First-principles data

Calculations on Hf2Zr3Ga in No. 123 with PET-OMat-S (machine-learned potential) yield a frequency of the lowest Γ-point optical mode (negative values denote imaginary frequencies) of 55.00 cm^-1.
When ZnO0.5S0.5 (alloy) is measured, the band gap is 2.6 eV (films by pulsed laser deposition and ALD). Calculations on Zn2OS in I-42d (-2.4% biaxial strain in the (100) plane) with r²SCAN yield a calculated E_gap of 1.7 eV.
Calculations on NbPtCu4 in No. 216 (biaxially strained by +1.6% in the (110) plane, cell otherwise fixed) with PBEsol yield a frequency of the lowest Γ-point optical mode (negative values denote imaginary frequencies) of 90.61 cm^-1.
With WC, we obtain for SrPd2Sn2 in I4/mmm an electronic density of states near the Fermi level (within about 0.2 eV) of 0.549 states/eV per atom.
Calculations on Cu2AgZn in No. 6 with r²SCAN (remark: without LO-TO splitting) yield a highest phonon wavenumber at q = 0 (without LO–TO splitting) of 222 cm^-1.
Calculations on V2MoN3 in R32 with TPSS yield a V/N of 9 Å³ per atom.
With optB88-vdW, we obtain for Ba2NF in No. 166 ((0001) in-plane biaxial strain of +1.6%) a V/N of 23 Å³ per atom.
With PBEsol, we obtain for Fe2C in I4/mcm an electronic density of states near the Fermi level (within about 0.2 eV) of 0.906 states/eV per atom, a spin polarization around the Fermi energy of -28.83 % and a max. atomic spin moment ms of 1.633 Bohr magnetons.
With PET-OMAD-S (machine-learned potential), we obtain for RhPtNiAl3 in No. 99 a bulk modulus B of 177 GPa.
With HSE06+D3(BJ), we obtain for Sb4TeSe5 in No. 8 a calculated Eg^dir of 0.268 eV.
With PET-OMAD-S (machine-learned potential), we obtain for ZrAg2Ga in No. 139 a ΔHf of -0.2 eV atom⁻¹.
Calculations on FrLi3S2 in No. 164 ((10-10) in-plane biaxial strain of -1%) with DD-PBE0 yield a calculated Eg^dir of 5.120 eV.
Experimentally, NiAl (CsCl structure, Pm-3m) has a band gap of 0 eV (metallic, no gap). Calculations on NiAl in No. 59 with SCAN yield a calculated E_gap of 0.0 eV.
Calculations on Li2TlPO4 in No. 121 with DSH yield a calculated Eg^dir of 5.812 eV.
Calculations on Mg2Sc2Pd in No. 139 with PBEsol yield a bulk modulus B of 59 GPa.
Calculations on HfSi5C6 in No. 146 ((0001) in-plane biaxial strain of -1.5%) with GFN1-xTB (tight binding) yield a strain-induced change in total energy of 6.640 meV/atom and a half-trace of the in-plane stress tensor (compression negative) of -5.982 GPa.